formula & space group & system & observed & theory & remark & result \\
\hline
Nb8In & I4/mmm, #139 & - & - & r²SCAN & - & calculated band gap Eg 0.00 eV \\
CrTiSiN & R3m, #160 & (11-20) surface plane, t_film = 5.8 Å & - & HSE & doubtful: it includes the strain energy of another functional's geometry & γ_surf 1.51 J/m2 \\
Mg5Rh4Pt & P4/mmm, #123 & (110) surface plane, t_film = 8.7 Å & - & HSE & - & calculated band gap Eg 0.00 eV \\
Y4Ru3Ni & - & thin (100)-oriented layer, ≈7-Å-thick layer, film plane {110} in the underlying cubic frame, outermost Ni exchanged for Pt & - & HSE & - & calculated band gap Eg 0.00 eV \\
SnTiO3 & P-1, #2 & Ga_Sn defect, substituted fraction x = 1/6 & - & DFT-LDA & doubtful: it includes the strain energy of another functional's geometry & energy of substitution 0.66 eV \\
Nb2CN & P-6m2 & (11-20) surface, 7.5 Å film & - & r²SCAN & - & vacuum work function 4.01 eV \\
TaWS3Se & Cm, #8 & two-dimensional structure, number of layers: 2 & - & rMS-RPBEl & doubtful & vacuum work function 5.75 eV \\
rock-salt CrN & Fm-3m, #225 & Mg_Cr defect, substituted fraction x = 1/16 & - & HSE & not the ground state & density of states N(E) averaged over approximately EF ± 0.4 eV 0.196 states/eV per atom; spin polarization near the Fermi level 99.61 %; max. atomic spin moment ms 2.668 Bohr magnetons \\
Mn2CoAl & F-43m, #216 & Sb_Al defect, x_Sb = 25% & - & GGA-PBEsol & doubtful & net spin magnetization integrated over the cell 10 Bohr magnetons; max. atomic spin moment ms 2.656 Bohr magnetons \\
Pd3Au2AgSn6 & C2/m, #12 & (100) surface plane, t_film = 13.2 Å & - & HISS & doubtful: it includes the strain energy of another functional's geometry & γ_surf 0.96 J/m2 \\
W2TiSi2C5 & R3m, #160 & V_Si⁰ defect (site 2 of 2), pure-element reservoirs, 40-atom supercell & - & r2SCAN+D3(BJ)-ATM & - & defect formation enthalpy ΔHf 3.75 eV \\
Sb2OS2 & Cmc21, #36 & - & Sb2OS2 (kermesite, P-1): refractive index 2.75 (at 589 nm, anisotropic crystal) & evGW0@PBEsol & - & optical absorption threshold at 10 per micron 2.271 eV; reflectivity at 589 nm 35.34 %; index of refraction n for 589 nm light 3.919; extinction coefficient k at 589 nm 0.215; index of refraction n for 193 nm light 1.438; extinction coefficient k at 193 nm 2.162 \\